At the r2SCAN meta-GGA level, the (1 1 0) surface of Nb1 Ti1 (space group P4/nmm) (9.2 Å thick) shows an avg. NN distance rNN of 2.711 Å, a film thickness t from the outermost nuclear positions of 6.859 Å and a minimum distance between any two atoms of 2.699 Å. According to HSE06 hybrid DFT, the (111) surface of NbRh3 (space group Pm-3m) (8.9 Å film) has a calculated band gap Eg of 0.00 eV. At the HSE12s level, the (1 1 0) surface of Mo4 Rh1 V5 (space group P4/mmm) (8.6 Å thick) shows a calculated band gap Eg of 0.00 eV. At the DFT (PBEsol) level, a neutral Ta monovacancy (VTa) in Mg3 N8 Ta3 Ti1 (space group R-3m) (supercell size: 30 atoms) shows a density of states within about 0.4 eV of the Fermi energy of 0.250 states/eV per atom. According to HSE06 hybrid DFT, Cu4 Pd1 Pt5 (space group P4/mmm) (remark: doubtful: it includes the strain energy of another functional's geometry) has an E_f of -0.15 eV atom⁻¹. At the PBEsol+D3(BJ) level, the (010) surface of Ag2GeTe3 (space group Cmc21) (3.8 Å film) shows an electron affinity χ of 3.87 eV. According to r2SCAN meta-GGA, the (110) surface of InGaSb2 (space group I-42d) (6.7 Å film) has a specific surface energy of 0.52 J m⁻². At the HSE06 hybrid DFT level, the (1 1 0) surface of Ga5 Mg1 (space group C2/m) (3.7 Å thick) (remark: doubtful: it includes the strain energy of another functional's geometry) shows a specific surface energy of 0.71 J m⁻². According to r2SCAN meta-GGA, a Pb-for-Nb substitution (PbNb) (4-fold site) in Nb5 Si3 (space group Fmmm) (1 in every 20 substituted) has an energy of substitution of 5.18 eV. At the r2SCAN meta-GGA level, a Cs-for-Ba substitution (CsBa) (next to 12 Ag and 6 Au) in Ag5 Au5 Ba2 (space group Pmmm) (doped with 25% cesium) shows an a-axis length of 4.542 Å, a lattice parameter b of 5.815 Å, a cell length c of 10.30 Å, a ⟨dNN⟩ (dopant site, 18-fold coordination) of 3.640 Å and a relative change in volume per atom of 1.090 %. According to SevenNet-l3i5 (machine-learned potential), Ge1 Mg1 O8 Si2 Zn1 (space group Cm) has a B0 of 96 GPa. At the r2SCAN meta-GGA level, Cu2 S3 Se1 Si1 Zn1 (space group Cm) shows a calculated band gap Eg of 1.44 eV. At the DFT (PBEsol) level, Cs1 Rb1 S2 (space group Imm2) shows a shear modulus (VRH average) of 4.66 GPa, a VRH Young's modulus of 12.63 GPa and a Poisson's ratio (Voigt–Reuss–Hill average) of 0.356. At the r²SCAN+D3(BJ) level, a P-for-Se substitution (PSe) (3-fold site) in Bi1 Sb5 Se2 Te7 (space group P3m1) (1 in every 6 substituted) shows an a-axis length of 4.229 Å, a cell length c of 30.24 Å, a ⟨dNN⟩ (dopant site, 3-fold coordination) of 2.657 Å and a relative change in volume per atom of -1.905 %. According to MGGAC, the (100) surface of Ta3Al2 (space group P4/mbm) (17.3 Å film) has a workfunction of 4.41 eV. According to DFT-LDA, a Sb-for-Ge substitution (SbGe) in half-Heusler ZrNiGe (space group F-43m) (1 in every 8 substituted) has a calculated widest band gap in the vicinity of the Fermi level of 0.732 eV and a calculated E_gap (HOMO-LUMO) of 0.000 eV. According to DFT-LDA, Sc2InN3 (space group Cmcm) (remark: doubtful: it includes the strain energy of another functional's geometry) has an E_f of -1.56 eV atom⁻¹. At the HSE06 hybrid DFT level, a Pt-for-W substitution (PtW) in As2 W1 (space group C2/m) (1 in every 12 substituted) shows a density of states within about 0.4 eV of the Fermi energy of 0.273 states/eV per atom. At the r2SCAN meta-GGA level, a neutral Bi monovacancy (VBi) in Bi1 N2 Sn1 Ti4 (space group P-6m2) (supercell size: 32 atoms) shows an average outward displacement of the defect's nearest neighbors of 0.002 Å and a maximum host-atom displacement of 0.022 Å. At the HSE06 hybrid DFT level, neutral antisite Co on the Se sublattice (CoSe) in Co1 Se2 Ti6 (space group P31m) (supercell size: 27 atoms) shows a density of states within about 0.4 eV of the Fermi energy of 0.584 states/eV per atom. At the DFT (PBEsol) level, the (0001) surface of Ca1 Mg3 (space group P63/mmc) (10.6 Å thick) (remark: doubtful) shows a density of states within about 0.2 eV of the Fermi energy of 0.671 states/eV per atom. According to N12, a sheet of Br1 Cl1 O2 Sc2 (space group Pmm2) (1-layer-thick film) (remark: doubtful: it includes the strain energy of another functional's geometry) has an E_f of -2.81 eV atom⁻¹. According to HSE06 hybrid DFT, an Al-for-Si substitution (AlSi) in Hf1 Si2 Ta2 W1 (space group Fmm2) (1 in every 12 substituted) has a density of states within about 0.4 eV of the Fermi energy of 0.443 states/eV per atom. According to r²SCAN+D3(BJ)-ATM, neutral Li at an interstitial site (Li(i)) in Au2 Cs3 K1 P2 (space group Pm) (supercell size: 32 atoms) has a calculated widest band gap in the vicinity of the Fermi level of 1.067 eV and a calculated E_gap (HOMO-LUMO) of 0.000 eV. At the B3LYP level, a Te-for-Nb substitution (TeNb) in scheelite YNbO4 (doped with 25% tellurium) (remark: doubtful: the cells may differ in a second way, such as a distortion that only some of them made, so their differences needn't come from the stated change) shows a highest spin magnetic moment among all atomic sites of 0.248 μ_B. At the DFT (PBEsol) level, the (1 0 0) surface of La2 Sb2 Y1 (space group P4/mbm) (12.5 Å thick) shows a workfunction of 3.27 eV. According to HSE06 hybrid DFT, neutral B at an interstitial site (B(i)) in C1 N1 Ti3 Zn1 (space group P-3m1) (supercell size: 48 atoms) has a density of states within about 0.4 eV of the Fermi energy of 0.321 states/eV per atom. According to HSE06 hybrid DFT, Au1 Bi1 Pd1 Sn1 (space group P3m1) has a calculated band gap Eg of 0.00 eV. According to r2SCAN meta-GGA, a Ge-for-Sb substitution (GeSb) in Au1 K2 Sb1 (space group Cmcm) (1 in every 8 substituted) has a calculated widest band gap in the vicinity of the Fermi level of 0.510 eV and a calculated E_gap (HOMO-LUMO) of 0.478 eV. According to PET-OMAD-S+D3(BJ) (machine-learned potential), the (1 1 1) surface of Hf6 In2 S1 (space group Fm-3m) (5.3 Å thick) has a specific surface energy of 2.26 J m⁻². According to rVV10, a (001) film of Ba1 Ca1 Sn1 (thickness ≈ 10 Å) has a calculated band gap Eg of 0.17 eV. At the HSE06 hybrid DFT level, the (100) surface of Ca2CuFeO3S (space group P4/nmm) (9.4 Å film) shows a magnetic moment per atom of 0.62 μB/atom.